* ordered WS1.5Te0.5 [#31], nanosheet, 2 layers: PBE+D3(BJ) (remark: doubtful) electron affinity (EA) 3.25 eV
* ordered CsK0.5Rb0.5S3 [#8], (010) facet, 7.6 Å film: vdW-DF-cx electron affinity (EA) 2.28 eV
* Mg2O3Zn [#71], (001) facet, 9.1 Å film: DFT (LDA) electron affinity (EA) 3.44 eV
* MgO3Si [#12], (100) facet, 5.2 Å film: DFT-PBE electron affinity (EA) 3.52 eV
* ordered Cd0.5Hg0.5S0.5Te0.5 [#160], (11-20) facet, 6.6 Å film: DFT (LDA) electron affinity (EA) 4.46 eV
* SnPtSSe3 [Pm], sheet, 2 layers: DFT-PBE (remark: doubtful) electron affinity (EA) 4.59 eV
* β-BeO, (001) facet, 9.4 Å film: PBE+D3 electron affinity (EA) 1.51 eV; vs measured: BeO (P63mc): electron affinity = 1.5 eV
* matlockite ClFPb, (100) facet, 10.2 Å film: DFT-PBEsol electron affinity (EA) 2.93 eV